DFT results

We ran PBEsol on CsHg [Pm-3m] (remark: doubtful) and found that its energy relative to the P-1 structure is 62.59 meV/atom.
We ran SevenNet-0+D3(BJ) (machine-learned potential) on CsIBr6 [P-1] (started as P1) and found that its energy relative to the P-1 structure is 0.00 meV/atom.